First-principles data

## PaLaN2Se (Amm2, #38)
r2SCAN+rVV10 results
magnetic moment: 0.00 μ_B/atom

## Al7Ni3CoLi3 (R3m, #160)
PBEsol results
magnetic moment: 0.00 μ_B/atom

## MoLaBO6 (P2_1, #4)
HSE06 results
magnetic moment: 0.00 μ_B/atom

## Li4CoH4 (I4/m)
r2SCAN+rVV10 results
magnetic moment: 0.11 μ_B/atom